Simulation summary

When a sheet of LuSbI6 (space group C2) (1 layer) is calculated with HSE06+D3, the cleavage energy E<sub>cl</sub> is 0.12 J/m2.
We ran PET-OMat-S+D3(BJ) (machine-learned potential) on a nanosheet of BiSeI (space group P2<sub>1</sub>/m) (thickness of 2 layers) and found that its cleavage energy E<sub>cl</sub> is 0.25 J/m2.
When a nanosheet of NbCoTe<sub>2</sub> (space group P3m1) (1 layer thick) is calculated with PET-OMat-S+D3(BJ) (machine-learned potential), the cleavage energy E<sub>cl</sub> is 0.61 J/m2.
When a nanosheet of Sb<sub>2</sub>SeTe<sub>2</sub> (space group P2<sub>1</sub>/m) (thickness of 2 layers) is calculated with rVV10, the cleavage energy E<sub>cl</sub> is 0.42 J/m2.
When a nanosheet of 3R-Lu<sub>2</sub>CCl<sub>2</sub> (thickness of 2 layers) is calculated with r2SCAN+D3(BJ), the cleavage energy E<sub>cl</sub> is 0.27 J/m2.
We ran rVV10 on a nanosheet of HfSSe (space group C2/m) (1 layer thick) and found that its cleavage energy E<sub>cl</sub> is 0.37 J/m2.
We ran PET-MAD-S 1.6+D3(BJ) (machine-learned potential) on a nanosheet of Mo<sub>5</sub>S<sub>6</sub>Se<sub>4</sub> (space group Cm) (thickness of 2 layers) and found that its cleavage energy E<sub>cl</sub> is 0.48 J/m2.
We ran SevenNet-l3i5+D3(BJ) (machine-learned potential) on a sheet of Sn3Ge2S5Se5 (space group Cm) (2 layers) and found that its cleavage energy E<sub>cl</sub> is 0.33 J/m2.
We ran r2SCAN+D3(BJ) on a nanosheet of AsP<sub>3</sub> (space group Cm) (thickness of 3 layers) and found that its cleavage energy E<sub>cl</sub> is 0.32 J/m2.
When a 2D sheet of ordered MoS0.5Se0.5Te (space group C2/m) (2 layers) is calculated with HSE06+D3, the cleavage energy E<sub>cl</sub> is 0.38 J/m2.
We ran r2SCAN+D3(BJ) on a nanosheet of Bi<sub>2</sub>In<sub>3</sub>SbTe<sub>9</sub> (space group Cm) (thickness of 2 layers) and found that its cleavage energy E<sub>cl</sub> is 0.31 J/m2.
We ran r2SCAN+D3(BJ) on a sheet of ScTeSe4 (space group C2/m) (2 layers) and found that its cleavage energy E<sub>cl</sub> is 0.37 J/m2.